First-principles data

2H-WSe<sub>2</sub> (#194), vacancy–oxygen defect pair (VW–OSe), 2H polytype, at the measured lattice, charge -3, Cs symmetry, atom: the defect's O, with 2 W as neighbours / r2SCAN / bond angle W-O-W 99 degrees